1. cubic yttrium(III) oxide in Ia$\bar{3}$, Bi-on-Y substitution, charge -1, spin 1/2, on the Y site with 6 O at a mean 2.28 Å, about C3 symmetry, nucleus: O with 3 Y at 2.20 to 2.30 Å and 1 Bi at 2.37 Å, 2.37 Å from the atom with the most spin, mean of 3 alike: DFT-HSE06 (remark: this charge is never the stable one) net p spin on the atom (in its PAW sphere) 0.030 electrons
2. wurtzite aluminium nitride, complex of an Y-on-Al substitution and a H interstitial, charge 0, spin 1/2, about Cs symmetry, nucleus: N with 4 Al at 1.89 to 1.93 Å and 1 H at 2.04 Å, 2.04 Å from the atom with the most spin, mean of 2 alike: DFT-HSE06 (remark: this charge is never the stable one) net p spin on the atom (in its PAW sphere) 0.060 electrons
3. hafnium zirconate (HfZrO$_4$) in Pc, complex of a F-on-O substitution and a Sc-on-Hf substitution, polar orthorhombic phase, Hf and Zr in alternate (001) planes, charge -1, spin 1/2, on the O site with 2 Hf and 1 Zr at a mean 2.11 Å, about C1 symmetry, nucleus: O with 2 Hf at 2.03 to 2.16 Å and 1 Zr at 2.12 Å, 3.51 Å from the atom with the most spin: DFT-HSE06 net p spin on the atom (in its PAW sphere) 0.015 electrons
4. alpha-aluminium oxide in R$\bar{3}$c, Cd-on-Al substitution, charge 0, spin 1/2, about C1 symmetry, nucleus: O with 3 Al at 1.83 to 1.95 Å and 1 Cd at 2.23 Å, 2.67 Å from the atom with the most spin: DFT-HSE06 net p spin on the atom (in its PAW sphere) 0.057 electrons
5. h-boron nitride in P6$_3$/mmc, complex of an Al-on-B substitution and a N-on-B antisite, at the measured lattice, charge -1, spin 1/2, about C1 symmetry, nucleus: N with 3 B at 1.44 to 1.50 Å, 1.5 Å from the atom with the most spin: DFT-HSE06 (remark: this charge is never the stable one; a lower, rearranged state exists) net p spin on the atom (in its PAW sphere) 0.044 electrons
6. ferroelectric orthorhombic hafnium dioxide, complex of a Si-on-Hf substitution and a Ti-on-Hf substitution, charge +1, spin 1/2, about C1 symmetry, nucleus: O with 1 Si at 1.86 Å and 2 Hf at 2.08 to 2.21 Å, 2.27 Å from the atom with the most spin: DFT-HSE06 (remark: a lower, rearranged state exists; the electron may be partly the host's own) net p spin on the atom (in its PAW sphere) 0.185 electrons
7. alpha-quartz silicon dioxide, complex of a Ge-on-Si substitution and a K interstitial, charge 0, spin 1/2, about C1 symmetry, nucleus: O with 2 Si at 1.60 to 1.63 Å, 4.32 Å from the atom with the most spin: DFT-HSE06 (remark: this charge is never the stable one) net p spin on the atom (in its PAW sphere) 0.007 electrons
8. monoclinic ZrO2 in P21/c, Sc on Zr's site next to Y on Zr's site, charge -1, spin 1/2, about C1 symmetry, nucleus: O with 1 Sc at 2.15 Å, 1 Zr at 2.18 Å and 1 Y at 2.36 Å, with the most spin: DFT-HSE06 (remark: this charge is never the stable one) net p spin on the atom (in its PAW sphere) 0.674 electrons